Zr2IrAl3 in P63/mmc | r²SCAN | total magnetic moment per atom: 0.24 μ_B/atom
rhombohedral CaHfN2 in R-3m, #166 | r2SCAN with spin-orbit coupling | r²SCAN spin-splitting energy ΔE at the VBM: 0.000 meV | linear spin-splitting coefficient at the valence band maximum (r2SCAN): 0.00 eV Å | Rashba character of the spin texture around the valence band maximum in r²SCAN: 0.00 % | CB-edge spin splitting Δc from r2SCAN: 0.000 meV | r²SCAN linear spin-splitting constant α_CBM: 0.00 eV Å
orthorhombic HfTa2W3N3 in Pmmn, #59 | r²SCAN | formation energy: -0.97 eV per atom
trigonal HfTeSe in P3m1, #156 | r2SCAN+D4 | E_exf: 14.0 meV/Å^2 | exfoliation energy without dispersion correction: 4.47 meV/Å^2
tetragonal CeIrSi3 in I4mm, #107 | r²SCAN | highest magnetic moment on any atom: 0.82 Bohr magnetons | spontaneous magnetization: 0.00 T | unsigned degree of spin polarisation at EF: 0.00 % | energy advantage of parallel spin alignment over the best alternative arrangement: -8 meV per magnetic atom
tetragonal CuHgTe2 in I-42d, #122, (103) surface plane | r²SCAN (remark: on (103), next to Cu and Te) | r²SCAN co-adsorption energy of adjacent H2 fragments: 0.39 eV
monoclinic CaLaMgTaO6 in Pc, #7 | r²SCAN | density: 6.47 g cm⁻³ | ΔE vs. competing phases: -23 meV atom⁻¹ | cohesive energy: 6.67 eV per atom
Ta5Si3N in P63/mcm, (10-11) surface | r²SCAN | E_vac − EF: 4.05 eV
Mo2RuB2 in P4/mnc | r²SCAN | shear modulus μ: 148 GPa | elastic modulus: 386 GPa
monoclinic ordered Ta2.5Nb0.5C2 in C2/m, #12 | GGA-PBEsol | total magnetic moment per atom: 0.00 μ_B/atom
orthorhombic Sr3Fe2O5 in Immm, #71 | r2SCAN+rVV10 | shear modulus μ: 63 GPa | elastic modulus: 160 GPa
orthorhombic Y3AlO6 in Cmc21, #36, interstitial Mg (Mg_i) | the study of a defect (r2SCAN, against HSE06's band edges, with one trapped carrier's self-interaction removed) | ΔHf of the defect at EF = E_VBM + Eg/2 in its most favorable growth limit: 1.38 eV | interstitial E_f at EF = Eg/2 (elemental chemical potential): 0.98 eV